monoclinic zirconium oxide in P2<sub>1</sub>/c, N<sub>O</sub>–C<sub>O</sub>, charge +1, on the O site with 3 Zr at 2.05 to 2.16 Å, atom: Zr with 5 O at 2.11 to 2.18 Å, 1 N at 2.15 Å and 1 C at 2.34 Å, 2.2 Å from the defect by r2SCAN meta-GGA → Bader charge of Zr (ground state) 2.47 e, change in the Bader charge of Zr (from the perfect crystal) -0.19 e